{"formula": "fcc Ti", "case": "Sc substitutional (ScTi), 1/27 substitution", "xc": "DFT (PBE)", "density of states within about 0.4 eV of the Fermi energy [states/eV per atom]": 1.693}
{"formula": "cubic ZrN", "case": "C incorporated on the N sublattice (CN), 6.25% C substitution", "xc": "DFT (PBEsol)", "density of states within about 0.4 eV of the Fermi energy [states/eV per atom]": 0.311}
{"formula": "SnMoS2Se2", "sg": "P3m1, No. 156", "case": "neutral Se antisite on the Sn site (SeSn) (next to 6 Se), 36 atoms per supercell", "xc": "rVV10", "density of states within about 0.4 eV of the Fermi energy [states/eV per atom]": 0.241}
{"formula": "δ-MoN", "sg": "P63mc", "xc": "DFT (PBE)", "density of states within about 0.4 eV of the Fermi energy [states/eV per atom]": 0.387}